Relaxed structures from a DFT study of Be on Ga's site at the Sb core of the 90° Shockley partial in GaSb (F-43m)

They can include metastable forms and reference structures, such as a clean host or a free molecule. Learned potentials proposed many of the starting structures, and made any amorphous part.

The defect in the dipole's cell (BeGa287Sb288, charge +1), relaxed in r2SCAN:
576
Lattice="21.2393 -21.3152 0.0118 23.7565 21.3152 -0.032 0 0 17.3492" pbc="T T T"
Sb 22.112 -18.205 0.014
Ga 24.591 -17.308 0.013
Sb 16.962 -14.641 0.013
Sb 24.48 -14.649 0.009
Ga 19.47 -13.752 0.014
Ga 26.949 -13.716 0.003
Sb 11.88 -11.102 0.022
Sb 19.437 -11.087 0.01
Sb 26.916 -11.073 0
Ga 21.946 -10.206 0.006
Sb 29.429 -7.559 -0.005
Sb 21.984 -7.543 0.006
Ga 24.492 -6.653 0.002
Ga 31.919 -6.689 0.017
Ga 9.309 -6.622 0.017
Ga 16.981 -6.647 0
Sb 9.217 -3.953 0.018
Sb 24.618 -3.991 0.002
Sb 31.973 -4.041 0.024
Ga 4.15 -3.103 0.018
Ga 19.657 -3.108 -0.001
Ga 27.129 -3.093 -0.002
Sb 20.015 -0.459 -0.001
Ga 1.222 0.451 0.033
Sb 22.863 3.104 -0.005
Sb 38.326 3.059 0.024
Sb 15.524 3.231 -0.001
Ga 25.389 4.008 -0.005
Ga 40.822 4.012 -0.004
Ga 18.002 4.054 -0.002
Sb 33.101 6.583 0.031
Sb 18.072 6.689 0.005
Sb 25.508 6.668 -0.003
Ga 28.032 7.544 0.002
Ga 35.623 7.514 0.003
Ga 20.558 7.564 -0.004
Sb 13.123 10.182 -0.017
Sb 20.579 10.212 0.001
Sb 28.069 10.211 -0.002
Ga 15.61 11.048 0.024
Ga 23.067 11.108 -0.007
Ga 30.588 11.094 0.013
Sb 23.025 13.766 -0.01
Sb 30.56 13.768 -0.004
Ga 18.053 14.575 -0.014
Ga 25.52 14.656 -0.011
Sb 25.407 17.317 -0.018
Ga 20.397 18.182 -0.015
Sb 3.766 -0.445 0.098
Ga 8.596 0.433 0.08
Ga 33.1 3.883 0.12
Sb 15.58 13.684 0.067
Ga 34.463 -3.197 0.197
Ga 14.954 0.67 0.333
Sb 34.892 -0.624 0.808
Ga 12.662 0.66 1.337
Sb 37.59 -0.657 1.919
Sb 13.231 -3.86 2.005
Sb 11.878 3.151 2.025
Sb 30.625 -11.097 2.145
Ga 13.174 -6.551 2.096
Ga 15.859 -3.046 2.142
Sb 31.279 -0.458 2.129
Sb 23.736 -0.443 2.147
Ga 26.289 0.458 2.087
Ga 42.502 0.469 2.142
Sb 26.648 3.106 2.149
Ga 7.03 4.056 2.122
Ga 14.293 4.142 2.132
Ga 9.416 7.589 2.101
Ga 24.12 18.194 2.149
Sb 18.376 -18.193 2.18
Ga 20.867 -17.293 2.183
Sb 20.743 -14.639 2.178
Sb 28.184 -14.619 2.153
Ga 15.635 -13.809 2.181
Ga 23.236 -13.753 2.174
Sb 15.644 -11.115 2.172
Sb 23.198 -11.095 2.17
Ga 33.126 -10.283 2.159
Ga 10.624 -10.166 2.194
Ga 18.165 -10.212 2.18
Ga 25.688 -10.196 2.171
Sb 33.113 -7.659 2.163
Sb 10.637 -7.466 2.181
Sb 18.21 -7.536 2.185
Sb 25.722 -7.541 2.168
Ga 20.737 -6.659 2.176
Ga 28.218 -6.655 2.16
Sb 5.456 -3.967 2.196
Sb 20.869 -3.993 2.182
Sb 28.331 -3.997 2.16
Ga 37.985 -3.269 2.167
Ga 23.397 -3.094 2.166
Ga 30.819 -3.089 2.186
Ga 7.967 -3.024 2.229
Sb 16.413 -0.428 2.242
Ga 18.907 0.447 2.2
Ga 5.077 0.458 2.249
Sb 4.59 3.103 2.172
Sb 19.156 3.104 2.17
Ga 36.839 3.814 2.172
Ga 21.653 3.999 2.166
Ga 29.224 3.959 2.157
Sb 36.872 6.538 2.157
Sb 29.302 6.638 2.161
Sb 21.771 6.657 2.166
Sb 14.353 6.755 2.17
Ga 31.848 7.499 2.205
Ga 16.851 7.559 2.174
Ga 24.27 7.559 2.165
Sb 16.854 10.193 2.189
Sb 24.31 10.222 2.165
Sb 31.871 10.197 2.179
Ga 19.334 11.085 2.17
Ga 26.816 11.113 2.165
Sb 19.29 13.734 2.169
Sb 26.791 13.78 2.161
Ga 21.766 14.636 2.161
Ga 29.301 14.679 2.167
Sb 21.649 17.291 2.151
Sb 23.768 20.854 2.158
Ga 35.586 -6.802 2.273
Sb 34.258 2.832 2.293
Sb 35.542 -4.176 2.374
Sb 7.667 -0.36 2.413
Be 33.564 0.415 2.586
Sb 12.671 -0.377 3.87
Ga 12.076 -2.976 4.226
Sb 41.216 -0.463 4.249
Ga 29.914 0.43 4.194
Ga 38.635 0.444 4.186
Ga 10.676 4.102 4.225
Sb 16.959 -14.654 4.342
Sb 24.474 -14.652 4.343
Ga 19.469 -13.762 4.344
Ga 26.955 -13.764 4.337
Sb 19.441 -11.099 4.341
Sb 26.904 -11.116 4.334
Ga 14.389 -10.163 4.329
Ga 21.949 -10.214 4.338
Ga 29.388 -10.246 4.319
Sb 21.989 -7.553 4.337
Sb 29.386 -7.612 4.326
Sb 14.411 -7.467 4.303
Ga 31.885 -6.832 4.33
Ga 24.492 -6.653 4.333
Sb 31.895 -4.217 4.317
Sb 24.619 -3.996 4.328
Ga 19.623 -3.085 4.347
Ga 27.125 -3.101 4.319
Sb 27.414 -0.45 4.286
Ga 1.242 0.46 4.33
Sb 15.443 3.102 4.278
Sb 22.878 3.105 4.331
Sb 38.297 3.09 4.306
Sb 8.202 3.225 4.324
Ga 17.93 3.984 4.332
Ga 25.406 4.003 4.319
Ga 40.818 3.999 4.305
Sb 18.041 6.64 4.342
Sb 10.653 6.733 4.256
Sb 25.524 6.67 4.327
Ga 20.532 7.531 4.333
Ga 35.624 7.498 4.328
Ga 13.13 7.598 4.337
Ga 28.048 7.558 4.324
Sb 13.117 10.222 4.34
Sb 20.565 10.185 4.334
Sb 28.093 10.234 4.327
Ga 23.053 11.091 4.334
Ga 30.617 11.14 4.337
Sb 23.014 13.751 4.33
Sb 30.624 13.832 4.329
Ga 18.051 14.598 4.346
Ga 25.507 14.641 4.327
Sb 25.385 17.301 4.32
Ga 20.402 18.201 4.314
Sb 22.119 -18.201 4.351
Ga 24.598 -17.303 4.352
Sb 11.881 -11.113 4.354
Ga 16.956 -6.609 4.351
Ga 9.391 -6.503 4.358
Sb 39.209 -4.07 4.357
Sb 17.05 -3.935 4.361
Sb 9.413 -3.789 4.359
Ga 4.118 -3.117 4.352
Sb 3.752 -0.456 4.353
Sb 19.996 -0.437 4.42
Ga 15.156 0.43 4.392
Ga 22.548 0.453 4.355
Sb 30.448 3.054 4.352
Ga 33.081 3.864 4.423
Sb 33.097 6.57 4.396
Ga 15.62 11.035 4.366
Sb 15.598 13.663 4.404
Ga 34.29 -3.223 4.536
Ga 8.784 0.657 4.682
Sb 33.803 -0.616 4.904
Ga 11.069 0.645 5.691
Sb 31.193 -0.659 6.229
Sb 37.659 -0.506 6.428
Ga 42.483 0.456 6.418
Sb 11.824 3.135 6.374
Ga 9.426 7.576 6.443
Sb 18.347 -18.204 6.511
Ga 20.845 -17.308 6.517
Sb 20.73 -14.649 6.517
Sb 28.182 -14.61 6.522
Ga 23.227 -13.766 6.515
Ga 15.692 -13.748 6.51
Sb 15.669 -11.075 6.494
Sb 23.186 -11.107 6.511
Sb 30.629 -11.101 6.486
Ga 10.625 -10.173 6.521
Ga 18.189 -10.198 6.507
Ga 25.676 -10.215 6.501
Ga 33.118 -10.248 6.52
Sb 25.7 -7.564 6.503
Sb 33.109 -7.621 6.525
Sb 10.636 -7.474 6.522
Sb 18.229 -7.533 6.502
Ga 20.753 -6.657 6.503
Ga 28.195 -6.7 6.497
Ga 13.17 -6.556 6.492
Sb 28.269 -4.056 6.496
Sb 5.43 -4 6.511
Sb 20.884 -3.996 6.499
Sb 13.219 -3.861 6.479
Ga 30.763 -3.255 6.466
Ga 37.956 -3.168 6.507
Ga 23.412 -3.099 6.498
Ga 7.929 -3.049 6.508
Sb 23.769 -0.45 6.508
Ga 26.284 0.474 6.479
Sb 4.59 3.118 6.511
Sb 19.132 3.092 6.506
Sb 26.628 3.12 6.499
Ga 14.309 4.003 6.463
Ga 21.644 3.985 6.495
Ga 29.181 3.998 6.484
Ga 37.027 3.973 6.521
Ga 7.042 4.069 6.52
Sb 21.765 6.649 6.501
Sb 36.943 6.647 6.499
Sb 14.332 6.653 6.486
Sb 29.289 6.664 6.502
Ga 16.82 7.524 6.51
Ga 24.269 7.544 6.495
Ga 31.829 7.53 6.53
Sb 16.844 10.167 6.532
Sb 24.307 10.208 6.499
Sb 31.865 10.216 6.512
Ga 19.329 11.058 6.503
Ga 26.814 11.095 6.497
Sb 19.298 13.705 6.499
Sb 26.78 13.76 6.493
Ga 21.764 14.642 6.496
Ga 29.287 14.652 6.492
Sb 21.651 17.303 6.487
Ga 24.125 18.206 6.488
Sb 23.792 20.87 6.465
Ga 35.593 -6.785 6.575
Sb 35.554 -4.156 6.635
Ga 15.813 -3.009 6.552
Sb 7.334 -0.432 6.614
Ga 18.681 0.45 6.579
Ga 4.853 0.456 6.558
Sb 34.511 3.043 6.625
Sb 16.078 -0.348 6.735
Ga 35.201 0.448 6.881
Sb 11.065 -0.412 8.205
Ga 30.168 0.442 8.517
Ga 38.892 0.434 8.548
Sb 14.445 -7.515 8.639
Ga 11.721 -3.007 8.553
Sb 27.571 -0.454 8.587
Sb 41.377 -0.467 8.626
Sb 30.481 3.089 8.63
Ga 10.69 4.085 8.559
Sb 10.645 6.713 8.611
Ga 13.133 7.555 8.649
Sb 22.111 -18.205 8.688
Ga 24.59 -17.308 8.688
Sb 16.965 -14.638 8.685
Sb 24.48 -14.65 8.683
Ga 19.473 -13.75 8.688
Ga 26.948 -13.717 8.677
Sb 11.881 -11.099 8.695
Sb 19.439 -11.086 8.683
Sb 26.915 -11.074 8.674
Ga 14.402 -10.195 8.668
Ga 21.948 -10.205 8.679
Ga 29.409 -10.207 8.654
Sb 29.426 -7.561 8.667
Sb 21.985 -7.542 8.68
Ga 24.493 -6.653 8.674
Ga 31.918 -6.697 8.688
Ga 9.31 -6.623 8.691
Ga 16.982 -6.646 8.674
Sb 39.201 -4.101 8.653
Sb 9.217 -3.954 8.693
Sb 17.108 -3.983 8.668
Sb 24.619 -3.991 8.673
Sb 31.966 -4.048 8.685
Ga 4.15 -3.103 8.694
Ga 19.659 -3.108 8.673
Ga 27.132 -3.094 8.662
Sb 20.019 -0.459 8.672
Ga 1.222 0.451 8.709
Ga 22.535 0.455 8.652
Sb 8.265 3.111 8.659
Sb 22.864 3.104 8.669
Sb 38.341 3.06 8.678
Sb 15.524 3.231 8.673
Ga 33.083 3.902 8.735
Ga 25.39 4.007 8.666
Ga 40.835 4.015 8.665
Ga 18.002 4.055 8.673
Sb 33.1 6.598 8.696
Sb 18.072 6.689 8.68
Sb 25.509 6.667 8.671
Ga 28.033 7.544 8.673
Ga 35.628 7.518 8.666
Ga 20.558 7.564 8.671
Sb 13.123 10.183 8.657
Sb 20.579 10.212 8.676
Sb 28.07 10.211 8.673
Ga 15.609 11.051 8.698
Ga 23.067 11.108 8.668
Ga 30.589 11.091 8.684
Sb 15.578 13.688 8.737
Sb 23.025 13.766 8.665
Sb 30.561 13.766 8.67
Ga 18.053 14.574 8.659
Ga 25.519 14.655 8.664
Sb 25.407 17.317 8.657
Ga 20.397 18.182 8.658
Sb 3.765 -0.446 8.773
Ga 8.596 0.433 8.755
Ga 34.466 -3.258 8.861
Ga 14.954 0.67 9.008
Sb 34.974 -0.677 9.347
Ga 12.662 0.659 10.012
Sb 37.611 -0.658 10.587
Sb 13.232 -3.86 10.679
Sb 11.878 3.151 10.7
Sb 28.183 -14.62 10.828
Ga 23.235 -13.755 10.848
Sb 15.648 -11.107 10.846
Sb 23.195 -11.098 10.845
Sb 30.624 -11.098 10.82
Ga 33.126 -10.285 10.834
Ga 25.685 -10.201 10.846
Sb 33.112 -7.659 10.838
Sb 25.714 -7.548 10.843
Ga 28.209 -6.671 10.834
Ga 13.175 -6.552 10.771
Sb 28.306 -4.015 10.834
Ga 37.997 -3.272 10.841
Ga 23.399 -3.094 10.839
Ga 15.86 -3.046 10.816
Sb 31.109 -0.498 10.79
Sb 23.739 -0.443 10.82
Ga 26.293 0.458 10.758
Ga 42.499 0.47 10.818
Sb 4.589 3.103 10.846
Sb 19.156 3.103 10.845
Sb 26.646 3.106 10.823
Ga 36.928 3.854 10.844
Ga 21.654 3.998 10.841
Ga 29.22 3.962 10.831
Ga 7.029 4.056 10.797
Ga 14.292 4.142 10.806
Sb 29.302 6.639 10.835
Sb 36.881 6.566 10.831
Sb 21.771 6.656 10.841
Sb 14.352 6.755 10.844
Ga 9.416 7.588 10.776
Ga 16.85 7.561 10.848
Ga 24.271 7.559 10.84
Sb 24.31 10.221 10.84
Ga 19.333 11.085 10.845
Ga 26.817 11.112 10.839
Sb 19.289 13.734 10.844
Sb 26.791 13.779 10.836
Ga 21.765 14.636 10.836
Ga 29.301 14.677 10.842
Sb 21.648 17.291 10.826
Ga 24.12 18.194 10.824
Sb 23.766 20.854 10.834
Sb 18.378 -18.193 10.855
Ga 20.868 -17.294 10.858
Sb 20.742 -14.64 10.853
Ga 15.65 -13.797 10.855
Ga 10.625 -10.167 10.868
Ga 18.17 -10.208 10.854
Sb 10.637 -7.467 10.855
Sb 18.212 -7.533 10.86
Ga 35.588 -6.811 10.95
Ga 20.739 -6.657 10.85
Sb 5.456 -3.969 10.87
Sb 20.87 -3.991 10.856
Ga 30.803 -3.155 10.86
Ga 7.967 -3.025 10.904
Sb 16.415 -0.428 10.916
Ga 18.91 0.446 10.874
Ga 5.076 0.458 10.924
Ga 31.847 7.498 10.88
Sb 16.853 10.196 10.863
Sb 31.872 10.197 10.853
Sb 34.287 3.005 10.968
Sb 35.553 -4.182 11.052
Sb 7.667 -0.36 11.088
Ga 33.557 0.435 11.291
Sb 12.672 -0.378 12.545
Ga 12.076 -2.976 12.9
Sb 41.209 -0.465 12.924
Ga 29.88 0.444 12.915
Ga 38.625 0.446 12.883
Ga 10.675 4.102 12.899
Sb 10.653 6.733 12.931
Sb 22.118 -18.202 13.027
Ga 24.597 -17.304 13.027
Sb 16.961 -14.653 13.02
Sb 24.473 -14.653 13.018
Ga 19.471 -13.762 13.019
Ga 26.953 -13.766 13.012
Sb 11.881 -11.111 13.03
Sb 19.441 -11.099 13.017
Sb 26.902 -11.119 13.01
Ga 29.386 -10.251 12.995
Ga 14.391 -10.162 13.005
Ga 21.948 -10.215 13.014
Sb 21.988 -7.554 13.012
Sb 29.381 -7.618 13.003
Sb 14.412 -7.466 12.978
Ga 31.882 -6.845 13.008
Ga 24.49 -6.655 13.009
Ga 16.957 -6.609 13.026
Ga 9.391 -6.503 13.033
Sb 31.881 -4.23 13.008
Sb 39.21 -4.07 13.037
Sb 24.613 -3.998 13.005
Sb 17.051 -3.935 13.036
Sb 9.413 -3.79 13.033
Ga 4.118 -3.118 13.027
Ga 19.625 -3.085 13.021
Ga 27.119 -3.107 13.001
Sb 3.751 -0.457 13.028
Sb 27.39 -0.452 12.973
Ga 1.24 0.459 13.006
Ga 22.551 0.452 13.031
Sb 15.443 3.102 12.952
Sb 22.878 3.105 13.006
Sb 30.441 3.061 13.032
Sb 38.309 3.093 13
Sb 8.202 3.225 12.998
Ga 17.93 3.984 13.006
Ga 25.406 4.003 12.996
Ga 40.83 4.001 12.985
Sb 18.041 6.639 13.015
Sb 25.524 6.669 13.002
Ga 20.532 7.53 13.007
Ga 35.628 7.502 13.013
Ga 13.129 7.597 13.012
Ga 28.049 7.556 13.002
Sb 13.117 10.221 13.015
Sb 20.565 10.185 13.008
Sb 28.094 10.232 13.003
Ga 15.619 11.035 13.042
Ga 23.053 11.091 13.008
Ga 30.618 11.138 13.014
Sb 23.014 13.751 13.005
Sb 30.624 13.83 13.004
Ga 18.051 14.597 13.021
Ga 25.507 14.641 13.001
Sb 25.385 17.3 12.994
Ga 20.403 18.2 12.989
Sb 19.998 -0.437 13.095
Ga 15.157 0.43 13.065
Sb 33.093 6.586 13.082
Sb 15.597 13.664 13.085
Ga 34.29 -3.281 13.224
Ga 33.066 3.886 13.153
Ga 8.784 0.657 13.356
Sb 33.802 -0.689 13.759
Ga 11.069 0.645 14.365
Sb 31.148 -0.667 14.944
Sb 11.824 3.135 15.048
Sb 37.641 -0.508 15.12
Ga 42.476 0.455 15.097
Ga 14.309 4.003 15.137
Ga 9.426 7.576 15.119
Sb 23.788 20.869 15.14
Sb 18.346 -18.205 15.194
Ga 20.845 -17.309 15.194
Sb 20.729 -14.65 15.193
Sb 28.182 -14.61 15.197
Ga 23.226 -13.768 15.19
Ga 15.691 -13.749 15.188
Sb 15.669 -11.075 15.171
Sb 23.184 -11.109 15.186
Sb 30.629 -11.101 15.162
Ga 10.625 -10.174 15.2
Ga 18.188 -10.199 15.183
Ga 25.674 -10.218 15.176
Ga 33.117 -10.249 15.196
Sb 25.696 -7.568 15.179
Sb 33.108 -7.622 15.206
Sb 10.636 -7.475 15.197
Sb 18.228 -7.533 15.178
Ga 20.752 -6.657 15.18
Ga 28.19 -6.707 15.175
Ga 13.17 -6.556 15.167
Sb 28.257 -4.064 15.179
Sb 5.431 -4 15.186
Sb 20.883 -3.997 15.175
Sb 13.22 -3.861 15.154
Ga 30.749 -3.27 15.161
Ga 37.956 -3.168 15.187
Ga 23.41 -3.099 15.177
Ga 7.93 -3.049 15.182
Ga 15.814 -3.009 15.227
Sb 23.765 -0.451 15.189
Ga 4.854 0.455 15.232
Ga 26.278 0.474 15.174
Sb 4.59 3.118 15.186
Sb 19.132 3.092 15.179
Sb 26.627 3.12 15.177
Ga 21.644 3.985 15.17
Ga 29.181 3.996 15.179
Ga 37.025 3.973 15.21
Ga 7.042 4.069 15.195
Sb 21.765 6.649 15.176
Sb 36.941 6.647 15.182
Sb 14.332 6.653 15.16
Sb 29.288 6.663 15.181
Ga 16.821 7.524 15.184
Ga 24.269 7.544 15.17
Ga 31.827 7.531 15.225
Sb 16.844 10.166 15.207
Sb 24.307 10.208 15.173
Sb 31.864 10.217 15.192
Ga 19.329 11.058 15.177
Ga 26.814 11.094 15.172
Sb 19.298 13.705 15.175
Sb 26.78 13.76 15.168
Ga 21.764 14.642 15.171
Ga 29.287 14.652 15.166
Sb 21.651 17.303 15.163
Ga 24.126 18.206 15.163
Ga 35.592 -6.788 15.26
Sb 35.557 -4.157 15.34
Sb 7.335 -0.432 15.288
Ga 18.681 0.449 15.253
Sb 34.51 3.042 15.328
Sb 16.078 -0.348 15.409
Ga 35.211 0.458 15.697
Sb 11.065 -0.412 16.879
Ga 11.722 -3.007 17.227
Ga 38.881 0.434 17.236
Ga 10.69 4.084 17.233
Ga 14.4 -10.197 17.344
Ga 29.41 -10.204 17.33
Sb 14.444 -7.516 17.315
Sb 39.201 -4.1 17.332
Sb 17.107 -3.983 17.343
Sb 27.576 -0.455 17.274
Sb 41.369 -0.468 17.305
Ga 30.176 0.429 17.269
Ga 22.53 0.456 17.33
Sb 8.266 3.111 17.334
Sb 30.488 3.081 17.312
Sb 10.645 6.713 17.285
Ga 13.133 7.554 17.324
